{"compound": "M'-YTaO4", "space_group": "P2/c", "system": "Zr on Y's site", "method": "r2SCAN with HSE06 band edges", "E_ZPL (hole capture, initial charge 0) [eV]": 4.77, "lattice relaxation energy for hole capture by the 0 charge state [eV]": 0.82, "⟨ħω⟩ (h⁺ capture, initial q = 0) [meV]": 80, "lower-bound estimate of the Huang–Rhys parameter S for hole trapping in charge state 0": 10.2, "classical nonradiative hole-trapping barrier (defect charge 0 before capture) [eV]": 4.78, "peak emission energy Eem for hole capture at charge 0 (if radiative) [eV]": 3.95}
{"compound": "CaPtF6", "space_group": "P-31c", "system": "(10-12) surface, ending in 2 F over 2 F, from the bulk band edges", "method": "HSE06", "electron affinity [eV]": 5.0}